Simulation summary

Task: estimate the DFT-r2SCAN result for an Ag1 Ba3 Bi1 O6(01-12) slab (R-3c) (terminated by half a layer of Bi over O).
Answer: surface energy 0.91 J/m^2

Q: What does DFT-r2SCAN give for the (101) surface of ZrPd2 (I4/mmm) (ending in Pd over Zr)?
A: The surface energy is 1.92 J/m^2.

Task: estimate the DFT-r2SCAN result for a Hg1 S3 Zn2(100) slab (Fdd2) (terminated by S over HgZn2S).
Answer: surface energy 0.42 J/m^2

Q: What does DFT-r2SCAN give for a Ba1 In2 Pd1(001) slab (Cmcm) (terminated by In over BaPd)?
A: The surface energy is 0.84 J/m^2.

Task: estimate the DFT-r2SCAN result for a Ga1 O1 Y3(130) slab (Cmcm) (terminated by Ga over Y).
Answer: surface energy 1.09 J/m^2

Task: estimate the r²SCAN+rVV10 result for a Ba3 O1 S2(10-11) slab (P-3m1) (terminated by half a layer of Ba over S, Ba and O).
Answer: surface energy 0.66 J/m^2

Task: estimate the DFT-r2SCAN result for a Ba1 O3 Zr1(100) slab (I4/mcm) (terminated by O over BaZrO).
Answer: surface energy 1.36 J/m^2

Q: What does DFT-r2SCAN give for a Ca1 O2 Zn1(101) slab (Pnma) (terminated by Zn over O)?
A: The surface energy is 1.05 J/m^2.

Q: What does r²SCAN+rVV10 give for a Nb2 Pd1 S4 Se2(40-1) slab (C2/m) (terminated by Se over S, Nb, S and Pd)?
A: The surface energy is 0.33 J/m^2.

Task: estimate the DFT-r2SCAN result for the (110) surface of Ni3Cu (Pm-3m) (ending in half a plane of Ni over NiCu).
Answer: surface energy 2.33 J/m^2

Task: estimate the r²SCAN+rVV10 result for a Cs1 Te3 Tm1 Zn1(010) slab (Cmcm) (terminated by half a layer of Cs over half a layer of Cs and 2 Te).
Answer: surface energy 0.30 J/m^2

Task: estimate the r²SCAN+rVV10 result for a Cl6 Ho1 Na3(010) slab (P2_1/c) (terminated by Cl over Cl).
Answer: surface energy 0.32 J/m^2